DFT results

Crystal  Symmetry  Case  Method  Remark  Result
Sr2CoReO6  I4/m  (100) surface, 8.4 Å film  PBE  not the ground state  mean nearest-neighbour (NN) spacing 1.984 Å; slab thickness between the outermost nuclei 8.265 Å; shortest interatomic contact 1.762 Å
(001)-oriented BaCsI<sub>3</sub> surface  #62  10.1 Å thin film  r²SCAN  -  mean nearest-neighbour (NN) spacing 3.527 Å; slab thickness between the outermost nuclei 8.515 Å; shortest interatomic contact 3.389 Å
(100)-oriented Ba<sub>2</sub>Sb surface  #139  10.6 Å thin film  PBE  -  mean nearest-neighbour (NN) spacing 3.523 Å; slab thickness between the outermost nuclei 9.691 Å; shortest interatomic contact 3.392 Å
Sn2Hf2TeS3Se4  -  2D form  PBE  -  mean nearest-neighbour (NN) spacing 2.591 Å; thickness d from the bottommost to the topmost atom 3.371 Å; cell parameter a 7.516 Å; cell parameter along the b axis 13.64 Å; mean interatomic distance between sulfur and its 3 nearest neighbouring atoms 2.678 Å; mean interatomic distance between tellurium and its 3 nearest neighbouring atoms 2.913 Å
(10-10)-oriented 1T-LiS<sub>2</sub>Ti surface  #164  5.9 Å thin film  PBEsol  -  mean nearest-neighbour (NN) spacing 2.403 Å; slab thickness between the outermost nuclei 4.854 Å; shortest interatomic contact 2.362 Å
(110)-oriented half-Heusler CoSbZr surface  -  8.6 Å thin film  r²SCAN  -  mean nearest-neighbour (NN) spacing 2.509 Å; slab thickness between the outermost nuclei 6.757 Å; shortest interatomic contact 2.410 Å
(100)-oriented Hf<sub>4</sub>N<sub>3</sub> surface  #139  11.3 Å thin film  PBE  -  mean nearest-neighbour (NN) spacing 2.218 Å; slab thickness between the outermost nuclei 9.305 Å; shortest interatomic contact 2.171 Å
Sb<sub>2</sub>Te<sub>3</sub>  #166  sheet, 2-layer-thick film  PBE+D3(BJ)  -  mean nearest-neighbour (NN) spacing 3.028 Å; thickness d from the bottommost to the topmost atom 17.40 Å; mean interlayer distance 10.03 Å